Simulation summary

Task: estimate the optPBE-vdW result for Ba₂YAuO₆ (space group Fm3̄m, #225) (remark: doubtful).
Answer: electron band mass 0.49 mₑ

Q: What does r2SCAN give for Pb8SSe3Te4 (space group R-3m)?
A: The electron band mass is 0.16 mₑ.

Q: What does rMS-RPBEl give for Pb₃Cd₂S₅ (space group R3̄m, #166) (remark: doubtful)?
A: The electron band mass is 0.23 mₑ.

Task: estimate the PBEsol result for Li₂PbF₆ (space group P3̄1m, #162).
Answer: electron band mass 0.84 mₑ

Q: What does PBEsol give for ordered K₀.₅Na₀.₅Mg₀.₂₅Zn₀.₇₅P (space group Fmm2, #42)?
A: The electron band mass is 0.15 mₑ.

Q: What does r2SCAN give for Zn₂BiSbO₆ (space group R3̄, #148)?
A: The electron band mass is 0.35 mₑ.

Q: What does optB88-vdW give for NaPtPS₄ (space group I4/mcm, #140)?
A: The electron band mass is 0.54 mₑ.

Task: estimate the PBEsol result for AgAlSTe (space group Cc, #9).
Answer: electron band mass 0.15 mₑ